First-principles data

HSE06 run on chalcopyrite BeSnAs2 finished: calculated direct gap Eg^dir = 1.54 eV